When the La(Hf)–La(Hf) complex in polar orthorhombic HfO₂ [Pca2₁] (charge -1, spin 1/2, about C1 symmetry, nucleus: Hf with 7 O at 1.99 to 2.23 Å, 2.2 Å from the atom with the most spin) is calculated with DD-PBE0 on HSE06 geometries (remark: this charge is never the stable one; the defect's images may have set the spin's place; the electron may be partly the host's own), the Voronoi atomic spin population ρ is -0.017 electrons.
When the Ti(Al)–Ga(Al) complex in 2H-AlN (charge 0, spin 1/2, about C1 symmetry, nucleus: Ti with 4 N at 1.96 to 2.05 Å, part of the defect and with the most spin) is calculated with r2SCAN on HSE06 geometries, the Voronoi atomic spin population ρ is 0.848 electrons.
When the Si(In)–O(P) complex in ZB InP (charge +1, spin 1/2, about Cs symmetry, nucleus: P with 4 In at 2.54 to 2.57 Å, 2.54 Å from the atom with the most spin, mean of 2 alike) is calculated with PBEsol on HSE06 geometries (remark: this charge is never the stable one), the Voronoi atomic spin population ρ is 0.048 electrons.
We ran HSE06 on the Ge(Al)–F(O) complex in corundum (Al₂O₃) (charge +1, spin 1/2, about C1 symmetry, nucleus: F with 3 Al at 1.82 to 2.12 Å, part of the defect, 2.3 Å from the atom with the most spin) (remark: this charge is never the stable one) and found that its Voronoi atomic spin population ρ is 0.093 electrons, its net s-electron spin within the atom's projector augmented-wave sphere is 0.009 electrons and its p-orbital spin population in the atom's PAW sphere is 0.043 electrons.